Computed values

compound	space group	case	method	result
CsCl-type titanium aluminide	-	(310) surface plane	DFT (r2SCAN)	E_surf 1.78 J/m²
BaCd2O3	Imm2	carriers: electrons	hybrid DFT (HSE06)	HSE06 electron effective mass along the lightest direction 0.27 mₑ; largest principal electron effective mass (HSE06) 0.31 mₑ; assured conduction-band density of states effective mass at the HSE06 level 0.29 mₑ; n-type Fermi surface complexity factor Nv*K* from HSE06 1; assured Nv*K* for electrons (HSE06) 1; smallest HSE06 direct gap between the first and second conduction bands near the band edge (up to 5 eV) 3.41 eV
YMnIr	Imma	-	DFT (r2SCAN)	formation enthalpy -0.67 eV/atom
Sc3SbSe2	P-3m1	-	DFT (r2SCAN)	formation enthalpy -1.57 eV/atom